Computed values

formula & space group & case & theory & remark & surface energy γ [J/m²] \\
\hline
Al$_3$Mg(10$\bar{1}$1) surface & P3m1 & - & DFT (r2SCAN) & - & 0.9 \\
Si6Sb3As & R3m & (0001) surface & r²SCAN+rVV10 & - & 0.1 \\
BPt$_2$(10$\bar{1}$3) surface & P6$_3$/mmc & - & DFT (r2SCAN) & - & 1.3 \\
FeMgO$_4$Rh(2 1 1) surface & Imma & - & r²SCAN+U & may be polar & 1.7 \\